DFT results

Task: estimate the r2SCAN-D4//PBE0-D3(BJ) result for the gas-phase reaction Si(OiPr)4 + HF → SiF(OiPr)3 + iPrOH (remark: not checked against measurements).
Answer: reaction enthalpy at 298 K -34.9 kJ/mol

Q: What does a collision-limit estimate on ωB97M(2)//PBE0-D3(BJ) give for the gas-phase reaction ZrPh(OMe)3 → Zr(OMe)3 + Ph (remark: not checked against measurements)?
A: The log10 of an upper bound on the high-pressure rate constant in s⁻¹ at 200 °C is -18.5, the log10 of an upper bound on the high-pressure rate constant in s⁻¹ at 300 °C is -11.8 and the log10 of an upper bound on the high-pressure rate constant in s⁻¹ at 400 °C is -7.1.

Q: What does r2SCAN give for a Zn atom (neighbours O at 1.97, 2.00, 2.09, 2.10 and 2.12 Å; nearest metal Ga at 2.88 Å; 4.78 Å from the defect) at an O vacancy (charge +1; the missing O was bonded to 2 Ga and 1 Zn; nearest metals Ga at 1.9 Å, Zn at 2.2 Å, Ga at 2.9 Å, Ga at 3.0 Å and Ga at 3.6 Å) in amorphous gallium-zinc oxide (1:1 Ga:Zn) (remark: a learned potential made the glass; this form is never the stable one in HSE06)?
A: The integrated s spin density within the atom's PAW sphere is 0.002 electrons, the p-electron spin moment of the atom within its PAW sphere is 0.002 electrons and the spin-up minus spin-down d occupation in the atom's PAW sphere is 0.010 electrons.

Task: estimate the ωB97X-D3(BJ) result for the gas-phase reaction Si(CH3)3(OCH3) + cyclo[OSiH2OSiH2OSiH2] → Si(CH3)3(OSiH2OSiH2OSiH2OCH3) (second reactant: a molecular model of a siloxane ring of three Si; surface modeled: silica).
Answer: r(Si···O) in the product (cleaved bond) 3.71 Å, Mayer's bond order for the ruptured silicon-oxygen bond in the reaction product 0.00, Si-O distance (shorter new bond in the product) 1.63 Å, Si-O Mayer bond order (shorter new bond in the product) 1.19, Si-O distance (longer new bond in the product) 1.66 Å and Si-O Mayer bond order (longer new bond in the product) 1.02

Task: estimate the PBE0-D3(BJ) result for the gas-phase reaction CHBr3 → CBr3 + H.
Answer: BDE at 298 K 373.1 kJ/mol and entropy of reaction at 298 K and 1 bar 121 J/(mol K)

Task: estimate the r2SCAN on r2SCAN+rVV10 geometries result for a surface Mo atom (bonded to 10 Mo, and to C of the adsorbate; level with the adsorbate-free surface's top heavy atom) beside intact adsorbed benzaldehyde on bare Mo(110) (coverage 0.89 per nm²).
Answer: Q_Bader of Mo (ground state) 0.09 e and atoms-in-molecules (AIM) charge on Mo with the core vacancy present and its charge counted -0.35 e

Task: estimate the r2SCAN result for Cu at the Ru(0001)/N-terminated WC-type TaN(0001) coincidence interface (one solute atom per 1.01 nm², with TaN strained 2.2% and 2.2% to fit a 16:13 surface-cell match at 13.9° rotation) (remark: not checked against measurements; an idealized interface, with no sites tried inside the TaN; the fracture surfaces are metastable).
Answer: E_seg^FS, solute from a bulk substitutional site in Ru to the Ru fracture surface (negative = binding) -0.85 eV

Q: What does transition-state theory on optB88-vdW//r2SCAN+rVV10 give for the reaction N-H* + MoO2Cl2 → N-MoO2Cl* + HCl at a full inhibitor layer of methanesulfonic acid (bound by MeSO3H + NH2* → CH3SO3* + NH3; 3.4 per nm²), less one molecule per cell, on a-Si3N4 slab terminated by NH2 (4.3 nm⁻²) and NH (4.3 nm⁻²) (A = 1.16 nm², P = 10 Pa) (remark: not checked against measurements; its edge-sharing tetrahedra may be unusually reactive; one patch of a glass that a learned potential made; the slab has a lower form; with estimated vibrations)?
A: The Arrhenius activation energy of the reaction from the adsorbed state at 400 °C is 1.60 eV, the log10 k_fwd (k_fwd in s⁻¹, adsorbed reactant) at 400 °C is 1.2, the log10 of the back-reaction rate constant in s⁻¹ at 400 °C is 7.5, the log10 of the desorption rate constant of the gaseous product in s⁻¹ at 400 °C is 13.1 and the log10 of the reaction probability at 400 °C is -8.4.

Task: estimate the HSE06 result for Si on O's site in HfZrO4 (space group P21) (an ordered alloy, on the 2a site with 2 Zr + 1 Hf + 1 O neighbours at a mean 2.21 Å).
Answer: nearest-neighbour Si–O distance, charge state 0 1.79 Å, Si off-site displacement, q = 0 0.91 Å, nearest-neighbour Si–Zr distance, charge state -2 2.39 Å and Si off-site displacement, q = -2 0.78 Å

Task: estimate the r2SCAN result for F-43m InAs with [Ge_In] = 1.1×10²¹ cm⁻³ (6.25% of In sites) (periodic impurity array (q = 0), undoped r2SCAN+rVV10 latt. params., w/o SOC) (remark: not checked against measurements; the doped cell's gap is inverted).
Answer: dopant-induced VB edge shift (host-core reference) -0.068 eV, Bloch character retained by the valence band edge 98 %, Ge contribution to the valence band maximum 0.7 %, CBM shift upon doping, with host-core alignment -0.268 eV, spectral weight PKm(k) of the conduction band edge state 91 % and Ge character at the bottom of the conduction band 5.2 %

Q: What does r2SCAN give for the carbon-carbon pair (C_O–C_O) in m-zirconium dioxide (lowest-energy configuration for each charge state) (remark: not checked against measurements)?
A: The lowest diagonal component of the elastic dipole tensor in its principal axes, for charge state +2 and a Fermi level at the valence band edge (positive if it swells the crystal) is 1.4 eV, the intermediate principal value of the elastic dipole tensor (positive = expansive) for charge state +2, Fermi level at the VBM is 2.2 eV and the elastic dipole tensor, max. principal value (q = +2, EF at VBM, > 0 for expansion) is 9.2 eV.

Task: estimate the LDA result for a single GeSe sheet adopting the SnS crystal structure (at +4% strain along the armchair axis with the other axis held, in a form with no polar shift, on the polar form's lattice) (remark: not checked against measurements).
Answer: E_tot w.r.t. the polar form 89.68 meV per 4-atom cell

Task: estimate the PBE0-D3(BJ) result for the gas-phase reaction Ni(Me-amd)2 → Ni(Me-amd)(CH3) + CH3NCNCH3 (Me-amd: N,N'-dimethylacetamidinate) (remark: not checked against measurements; a ground state's spin is unsure).
Answer: reaction enthalpy at 298 K 235.8 kJ/mol and entropy of reaction at 298 K and 1 bar 235 J/(mol K)

Q: What does ωB97M-V/SMD//B3LYP-D4 with no outer waters give for the aqueous conversion of [Ga(C2H3N3)(OH)(H2O)4]²⁺ (octahedral, singlet, ligand bound by 1 ring N, protonated at ring N) to [Ga(C2H3N3)(OH)(H2O)3]²⁺ (trigonal bipyramidal, singlet, ligand bound by 1 ring N, protonated at ring N) (balanced by liquid water; ligand, in any protonation state: 1,2,4-triazole) (remark: not checked against measurements)?
A: The change in standard Gibbs free energy at 25 °C is 18.0 kJ/mol.

Task: estimate the PBE0-D3(BJ) result for the gas-phase reaction Ti(C5Me5)(OMe)3 + H2 → Ti(C5Me5)H(OMe)2 + MeOH (remark: not checked against measurements).
Answer: Δ‡H (one step, 298 K, from separated reactants) 120.1 kJ/mol and ΔS^‡ of the elementary step at 298 K and 1 bar, vs. separated reactants -131 J/(mol K)

Task: estimate the optB88-vdW//rev-vdW-DF2 result for the loss of one H atom from adsorbed CH3CCH2 to the Cu(111) surface, leaving CH2CCH2* and H* (remark: not checked against measurements).
Answer: ΔE_rxn (species adsorbed separately) 0.52 eV